Relaxed structures from a DFT study of Ti on Si's site at the C core of the 30° Shockley partial in SiC (F-43m)

They can include metastable forms and reference structures, such as a clean host or a free molecule. Learned potentials proposed many of the starting structures, and made any amorphous part.

The defect in the dipole's cell (C288Si287Ti, charge -1, net moment 1 μB), relaxed in r2SCAN:
576
Lattice="16.4965 -15.1155 0.7512 15.6266 15.1155 -0.6638 0 0 12.3218" pbc="T T T"
C 9.61 7.23 -0.271
Si 20.343 5.347 -0.168
C 20.324 7.223 -0.174
Si 11.406 7.853 -0.188
Si 22.093 7.86 -0.23
C 11.424 9.748 -0.167
C 16.856 2.197 -0.055
Si 13.275 2.827 -0.092
Si 18.619 2.831 -0.08
C 13.228 4.712 -0.142
C 18.575 4.713 -0.125
Si 15.006 5.337 -0.122
C 14.988 7.222 -0.132
Si 16.768 7.848 -0.129
C 16.77 9.73 -0.104
Si 13.22 10.37 -0.106
Si 18.547 10.356 -0.125
C 18.562 12.227 -0.074
Si 11.678 0.305 0.026
C 13.267 12.261 -0.036
Si 15.068 12.897 -0.016
C 9.998 -0.353 0.079
Si 9.983 -2.246 0.208
Si 20.633 -2.188 0.179
C 22.52 -5.332 0.32
Si 8.256 -4.824 0.35
C 8.279 -3.017 0.326
C 24.321 -2.76 0.334
C 6.464 -5.395 0.448
Si 24.315 -4.681 0.389
Si 4.704 -2.257 0.516
C 4.715 -0.425 0.564
Si 26.149 -2.174 0.654
Si 3.076 0.294 0.748
C 31.676 -0.323 0.848
Si 29.928 0.317 0.899
C 3.249 2.197 0.931
C 26.302 -0.286 0.956
Si 5.078 2.804 1.02
C 7.436 -0.543 1.067
Si 26.525 2.894 1.136
C 5.102 4.715 1.069
C 26.547 4.764 1.167
Si 6.91 5.317 1.2
Si 8.711 7.874 1.243
C 8.792 2.156 1.326
C 24.752 2.347 1.256
C 10.532 4.708 1.331
Si 22.997 5.388 1.285
C 22.986 7.253 1.291
Si 10.568 2.812 1.385
Si 21.273 2.846 1.4
C 15.907 4.711 1.427
C 21.238 4.728 1.364
Si 12.317 5.336 1.382
Si 17.68 5.34 1.416
C 12.308 7.228 1.366
C 17.661 7.223 1.407
Si 14.095 7.852 1.405
Si 19.437 7.853 1.378
C 14.107 9.742 1.433
C 19.434 9.731 1.398
Si 15.894 10.369 1.447
C 23.088 -0.31 1.49
Si 8.995 0.266 1.531
C 14.184 2.197 1.472
C 19.517 2.205 1.465
Si 15.953 2.826 1.473
C 15.932 12.258 1.51
Si 17.724 12.892 1.497
C 12.528 -0.322 1.61
C 17.846 -0.317 1.582
Si 14.28 0.311 1.578
Si 19.601 0.32 1.55
Si 24.727 0.528 1.592
C 14.401 -12.902 1.695
Si 16.188 -12.274 1.678
C 16.233 -10.382 1.735
Si 18.023 -9.758 1.75
C 14.448 -5.347 1.748
Si 16.221 -4.719 1.737
C 16.174 -2.833 1.685
Si 12.606 -2.207 1.696
Si 17.942 -2.202 1.682
Si 12.693 -9.737 1.779
C 12.693 -7.856 1.793
C 18.034 -7.865 1.768
Si 14.467 -7.231 1.764
Si 19.822 -7.24 1.805
C 19.812 -5.346 1.782
Si 10.886 -4.731 1.805
Si 21.599 -4.712 1.831
C 10.854 -2.849 1.764
C 21.557 -2.822 1.764
Si 7.365 -2.275 1.799
Si 23.334 -2.158 1.785
C 23.418 -7.883 1.922
Si 9.138 -7.248 1.89
C 9.127 -5.384 1.897
C 25.221 -5.328 1.965
Si 5.58 -4.748 2.006
C 5.587 -2.873 2.033
Si 27.027 -4.725 2.113
C 27.066 -2.832 2.189
Ti 5.859 0.261 2.182
Si 28.884 -2.216 2.264
C 2.186 -0.33 2.283
Si 0.445 0.312 2.328
C 29.027 -0.322 2.417
Si 27.297 0.324 2.505
C 27.379 2.224 2.646
C 6.024 2.284 2.584
Si 25.663 5.385 2.729
Si 7.829 2.772 2.803
Si 23.892 2.948 2.824
C 7.836 4.693 2.776
C 23.879 4.799 2.813
Si 9.616 5.334 2.845
C 9.617 7.24 2.811
Si 22.097 7.871 2.847
C 22.165 2.224 2.94
C 13.223 4.708 2.939
Si 20.345 5.351 2.912
C 14.989 7.223 2.948
C 20.327 7.23 2.906
Si 11.408 7.86 2.893
C 11.423 9.755 2.914
Si 22.224 0.333 3.041
C 11.486 2.187 2.968
C 16.859 2.198 3.024
Si 13.266 2.82 2.991
Si 18.62 2.832 2.999
C 18.577 4.715 2.955
Si 15.004 5.336 2.959
Si 16.771 7.852 2.952
C 16.777 9.738 2.977
Si 13.219 10.374 2.975
Si 18.559 10.369 2.957
C 13.259 12.265 3.048
C 18.591 12.253 3.011
C 15.193 -0.32 3.124
C 20.487 -0.309 3.118
Si 11.575 0.304 3.12
Si 16.945 0.312 3.108
Si 15.059 12.899 3.066
C 17.06 -12.905 3.207
Si 18.864 -12.282 3.226
C 13.512 -2.839 3.236
C 18.855 -2.832 3.248
Si 15.271 -2.205 3.211
C 9.782 -0.339 3.192
Si 13.531 -12.266 3.254
C 13.569 -10.376 3.303
C 18.909 -10.385 3.291
Si 15.35 -9.75 3.283
C 15.357 -7.861 3.301
Si 11.804 -7.234 3.344
Si 17.139 -7.236 3.303
C 11.787 -5.357 3.331
C 17.122 -5.347 3.287
Si 13.552 -4.722 3.287
Si 18.903 -4.719 3.305
Si 9.938 -2.214 3.295
Si 20.629 -2.194 3.264
Si 20.708 -9.763 3.352
C 10.035 -7.868 3.404
C 20.723 -7.862 3.361
Si 22.519 -7.238 3.435
C 22.523 -5.327 3.4
Si 8.219 -4.727 3.436
C 8.18 -2.815 3.425
C 24.331 -2.748 3.411
C 6.459 -5.373 3.527
Si 24.319 -4.676 3.468
Si 4.752 -2.222 3.64
Si 26.18 -2.185 3.731
Si 3.115 0.306 3.842
C 4.824 -0.373 3.861
C 31.651 -0.321 3.934
C 26.419 -0.317 4.047
Si 29.906 0.318 3.989
Si 24.774 0.527 3.956
C 3.256 2.211 4.008
Si 5.082 2.837 4.083
Si 26.539 2.901 4.221
C 5.1 4.736 4.16
C 26.553 4.769 4.248
C 24.782 2.341 4.341
Si 6.91 5.327 4.274
Si 8.711 7.877 4.323
C 8.762 2.141 4.427
C 10.524 4.699 4.414
C 21.236 4.729 4.444
Si 22.995 5.391 4.37
C 12.306 7.225 4.446
C 22.985 7.256 4.37
C 14.185 2.195 4.549
C 19.514 2.205 4.545
Si 10.555 2.799 4.476
Si 21.269 2.847 4.483
C 15.907 4.71 4.507
Si 12.313 5.331 4.463
Si 17.68 5.34 4.496
C 17.66 7.222 4.487
Si 14.094 7.851 4.486
Si 19.434 7.85 4.458
C 14.107 9.741 4.512
C 19.43 9.727 4.481
Si 15.894 10.37 4.526
C 23.197 -0.273 4.596
Si 14.281 0.309 4.638
Si 19.59 0.321 4.639
Si 15.954 2.825 4.551
C 15.931 12.259 4.587
Si 17.717 12.902 4.572
C 12.53 -0.327 4.655
C 17.839 -0.318 4.666
C 14.393 -12.902 4.776
Si 16.182 -12.271 4.758
C 16.23 -10.38 4.815
Si 18.02 -9.753 4.83
C 18.034 -7.86 4.849
Si 14.468 -7.231 4.845
C 14.448 -5.347 4.83
Si 16.221 -4.72 4.818
C 10.856 -2.857 4.819
C 16.173 -2.834 4.767
C 21.574 -2.808 4.844
Si 12.607 -2.211 4.762
Si 17.94 -2.203 4.765
Si 8.907 0.265 4.798
Si 12.696 -9.734 4.859
C 12.695 -7.855 4.875
Si 9.138 -7.248 4.95
Si 19.823 -7.234 4.887
C 9.127 -5.383 4.941
C 19.816 -5.339 4.864
Si 10.889 -4.735 4.871
Si 21.605 -4.703 4.911
Si 23.364 -2.14 4.873
C 23.419 -7.876 5.004
C 25.22 -5.326 5.047
Si 5.577 -4.767 5.096
C 5.579 -2.908 5.147
Si 7.331 -2.288 5.077
Si 27.025 -4.725 5.198
C 27.06 -2.832 5.283
Si 28.877 -2.209 5.353
C 2.163 -0.319 5.351
Si 0.432 0.318 5.4
Si 5.688 0.287 5.392
C 29.003 -0.315 5.521
Si 27.25 0.336 5.605
C 5.952 2.181 5.635
C 7.324 -0.484 5.676
C 27.378 2.229 5.732
Si 25.659 5.386 5.807
Si 7.796 2.758 5.881
Si 23.897 2.906 5.892
C 7.809 4.676 5.856
C 23.883 4.776 5.887
Si 9.606 5.322 5.925
C 9.61 7.232 5.891
Si 22.095 7.859 5.928
C 11.505 2.187 6.046
C 22.162 2.225 6.015
C 13.227 4.711 6.02
C 18.575 4.713 6.036
Si 15.006 5.338 6.039
Si 20.343 5.347 5.992
C 14.989 7.224 6.029
C 20.324 7.223 5.986
Si 11.406 7.854 5.973
Si 16.77 7.852 6.032
C 11.424 9.749 5.994
Si 18.552 10.365 6.036
Si 22.258 0.344 6.103
C 16.856 2.197 6.105
Si 13.274 2.824 6.07
Si 18.619 2.831 6.08
C 16.773 9.737 6.057
Si 13.22 10.371 6.055
C 18.568 12.248 6.09
C 13.265 12.261 6.126
Si 15.064 12.899 6.147
C 15.177 -0.32 6.204
C 20.504 -0.303 6.181
Si 11.662 0.3 6.189
Si 16.936 0.311 6.188
C 17.056 -12.9 6.285
Si 13.529 -12.266 6.338
Si 18.86 -12.272 6.3
C 13.503 -2.837 6.316
C 18.858 -2.83 6.327
Si 15.266 -2.205 6.291
Si 20.633 -2.187 6.34
C 9.968 -0.362 6.252
C 13.569 -10.376 6.385
C 18.906 -10.378 6.371
Si 20.703 -9.756 6.433
Si 15.35 -9.75 6.365
C 15.358 -7.861 6.382
C 20.721 -7.858 6.446
Si 11.8 -7.232 6.424
Si 17.139 -7.235 6.385
C 11.78 -5.353 6.411
C 17.124 -5.346 6.367
Si 13.549 -4.72 6.367
Si 18.904 -4.718 6.386
Si 9.985 -2.251 6.371
C 10.027 -7.857 6.481
Si 22.517 -7.238 6.516
C 22.521 -5.329 6.482
Si 8.255 -4.814 6.512
Si 24.316 -4.68 6.55
C 8.273 -2.994 6.497
C 24.321 -2.759 6.495
C 6.467 -5.397 6.607
Si 4.709 -2.23 6.707
Si 26.149 -2.173 6.815
C 4.728 -0.336 6.859
Si 3.04 0.316 6.921
C 31.667 -0.321 7.018
C 26.302 -0.285 7.116
Si 29.921 0.318 7.064
C 3.234 2.212 7.09
Si 5.059 2.819 7.158
C 5.098 4.717 7.235
Si 26.524 2.893 7.297
C 26.547 4.763 7.327
C 7.366 -0.505 7.425
C 24.752 2.347 7.417
Si 6.905 5.318 7.358
Si 22.997 5.385 7.444
C 22.988 7.249 7.449
Si 8.709 7.873 7.404
C 8.788 2.144 7.482
Si 10.566 2.807 7.546
C 10.527 4.702 7.491
C 21.238 4.726 7.524
Si 12.315 5.333 7.543
C 12.306 7.225 7.527
Si 19.435 7.85 7.538
C 14.185 2.195 7.632
C 19.518 2.204 7.625
Si 15.954 2.825 7.633
Si 21.273 2.845 7.561
C 15.906 4.71 7.587
Si 17.68 5.34 7.576
C 17.66 7.222 7.567
Si 14.094 7.852 7.566
C 14.106 9.741 7.594
C 19.433 9.728 7.557
Si 15.894 10.37 7.609
C 17.847 -0.318 7.741
C 23.087 -0.309 7.651
Si 9.002 0.265 7.715
Si 14.281 0.309 7.736
Si 19.601 0.32 7.71
C 15.931 12.259 7.672
Si 17.721 12.895 7.66
Si 16.185 -12.271 7.84
C 16.175 -2.834 7.845
Si 17.943 -2.203 7.843
C 12.53 -0.326 7.765
Si 24.727 0.529 7.753
C 14.398 -12.901 7.858
C 16.231 -10.38 7.898
Si 18.019 -9.755 7.913
Si 12.693 -9.737 7.939
C 18.032 -7.862 7.932
Si 14.467 -7.232 7.925
C 14.448 -5.348 7.908
C 19.811 -5.344 7.946
Si 16.221 -4.72 7.897
C 10.86 -2.857 7.921
C 21.557 -2.821 7.926
Si 12.611 -2.211 7.854
Si 23.334 -2.158 7.947
C 12.693 -7.857 7.953
Si 9.14 -7.252 8.047
Si 19.82 -7.236 7.97
Si 10.89 -4.737 7.963
Si 21.598 -4.711 7.993
Si 7.361 -2.31 7.983
C 23.416 -7.883 8.085
C 9.131 -5.389 8.051
C 25.22 -5.329 8.127
Si 5.58 -4.767 8.163
C 5.592 -2.9 8.191
Si 27.026 -4.727 8.274
Si 5.795 0.267 8.292
C 27.064 -2.833 8.35
Si 28.882 -2.216 8.426
C 2.18 -0.327 8.451
Si 0.437 0.314 8.497
C 29.022 -0.322 8.581
Si 27.293 0.324 8.667
C 5.992 2.15 8.688
C 27.377 2.225 8.808
Si 7.82 2.74 8.95
C 7.816 4.664 8.933
Si 25.664 5.383 8.889
Si 23.892 2.947 8.985
C 23.879 4.798 8.974
Si 9.608 5.319 9.005
C 9.609 7.229 8.971
Si 22.099 7.861 9.006
C 11.489 2.183 9.126
C 22.165 2.224 9.101
C 13.223 4.707 9.1
C 18.577 4.714 9.115
Si 15.004 5.336 9.12
Si 20.345 5.348 9.072
C 14.989 7.223 9.109
C 20.326 7.226 9.065
Si 11.404 7.854 9.054
Si 16.771 7.852 9.113
C 16.778 9.739 9.137
C 11.42 9.751 9.075
Si 13.217 10.371 9.136
Si 18.561 10.366 9.117
Si 22.224 0.332 9.202
C 16.859 2.198 9.184
Si 13.268 2.819 9.151
Si 18.621 2.831 9.16
C 13.257 12.263 9.209
C 18.6 12.254 9.168
Si 15.056 12.897 9.228
C 9.812 -0.349 9.345
C 15.196 -0.32 9.282
C 20.486 -0.31 9.279
Si 11.593 0.299 9.279
Si 16.947 0.312 9.267
C 17.057 -12.904 9.37
Si 13.529 -12.265 9.416
Si 18.859 -12.28 9.389
Si 15.348 -9.749 9.446
C 17.121 -5.346 9.449
Si 13.553 -4.723 9.448
C 13.514 -2.841 9.396
C 18.854 -2.831 9.41
Si 15.272 -2.205 9.372
Si 20.629 -2.194 9.426
C 13.567 -10.375 9.465
C 18.906 -10.385 9.455
Si 20.705 -9.769 9.516
C 15.355 -7.86 9.463
C 20.722 -7.867 9.525
Si 11.804 -7.236 9.505
Si 17.137 -7.235 9.467
C 11.789 -5.359 9.491
Si 18.902 -4.718 9.467
Si 9.95 -2.226 9.453
C 10.035 -7.871 9.562
Si 22.517 -7.241 9.598
C 22.522 -5.329 9.562
Si 8.226 -4.75 9.594
Si 24.318 -4.678 9.629
C 8.194 -2.846 9.577
C 24.33 -2.75 9.572
C 6.462 -5.388 9.683
Si 4.772 -2.247 9.779
Si 26.178 -2.186 9.893
C 4.944 -0.356 9.872
Si 3.148 0.293 9.981
C 31.645 -0.323 10.097
Si 24.772 0.527 10.118
C 26.416 -0.318 10.21
Si 29.903 0.317 10.152
C 3.263 2.192 10.163
Si 5.082 2.791 10.239
C 5.109 4.699 10.309
Si 26.538 2.901 10.383
C 26.552 4.769 10.41
Si 6.909 5.312 10.437
C 24.781 2.341 10.503
Si 22.995 5.39 10.532
C 22.985 7.253 10.532
Si 8.709 7.871 10.484
C 8.761 2.125 10.577
Si 10.555 2.795 10.633
Si 21.269 2.847 10.644
C 10.521 4.694 10.574
C 21.236 4.728 10.605
Si 12.312 5.329 10.624
C 12.304 7.222 10.606
C 17.659 7.219 10.648
Si 14.093 7.849 10.646
Si 19.434 7.846 10.618
C 19.43 9.72 10.64
C 14.188 2.196 10.71
C 19.514 2.205 10.706
Si 15.955 2.826 10.712
C 15.907 4.71 10.667
Si 17.68 5.338 10.656
C 14.106 9.739 10.672
Si 15.894 10.368 10.687
C 15.932 12.256 10.745
Si 17.722 12.893 10.732
C 12.545 -0.327 10.814
C 17.838 -0.317 10.827
C 23.196 -0.273 10.757
Si 14.289 0.309 10.798
Si 19.589 0.32 10.801
C 14.393 -12.902 10.938
Si 16.182 -12.272 10.921
C 16.172 -2.833 10.929
Si 12.611 -2.211 10.923
Si 17.94 -2.202 10.926
Si 8.951 0.249 10.937
C 16.229 -10.38 10.977
Si 18.019 -9.756 10.994
Si 12.695 -9.734 11.022
C 12.693 -7.854 11.037
C 18.033 -7.862 11.011
Si 14.467 -7.23 11.007
Si 19.823 -7.237 11.049
C 14.447 -5.346 10.992
C 19.815 -5.341 11.025
Si 10.89 -4.738 11.033
Si 16.22 -4.719 10.98
C 10.86 -2.859 10.98
C 21.573 -2.809 11.005
Si 23.363 -2.141 11.034
Si 9.14 -7.255 11.11
C 9.132 -5.396 11.1
Si 21.604 -4.705 11.073
C 23.417 -7.888 11.163
C 25.219 -5.33 11.207
Si 5.58 -4.781 11.249
Si 7.354 -2.328 11.215
C 5.59 -2.929 11.288
Si 27.024 -4.728 11.359
C 27.059 -2.834 11.443
Si 28.877 -2.21 11.514
C 2.185 -0.327 11.487
Si 5.743 0.245 11.528
Si 0.446 0.313 11.55
C 7.391 -0.525 11.735
C 29.001 -0.316 11.683
Si 27.249 0.336 11.767
C 5.97 2.151 11.799
C 27.377 2.229 11.893
Si 7.806 2.748 12.044
C 7.812 4.669 12.015
C 23.882 4.777 12.05
Si 25.658 5.387 11.97
Si 23.897 2.906 12.055
Si 9.607 5.32 12.087
C 11.507 2.191 12.205
C 22.161 2.225 12.177
C 20.503 -0.304 12.343
Si 22.258 0.344 12.264
C 17.063 -12.906 12.444
C 15.178 -0.319 12.368
Si 16.937 0.312 12.351
Si 13.529 -12.266 12.5
Si 18.87 -12.288 12.465
C 13.569 -10.376 12.546
C 18.91 -10.39 12.529
Si 15.349 -9.75 12.527
C 15.357 -7.861 12.543
Si 17.138 -7.235 12.546
C 17.123 -5.346 12.528
Si 13.547 -4.719 12.53
Si 18.904 -4.718 12.546
C 13.502 -2.835 12.479
C 18.858 -2.83 12.488
Si 15.265 -2.204 12.454
Si 20.709 -9.773 12.59
C 10.026 -7.857 12.646
C 20.723 -7.869 12.6
Si 11.799 -7.23 12.587
C 11.778 -5.351 12.575
Si 22.518 -7.243 12.676
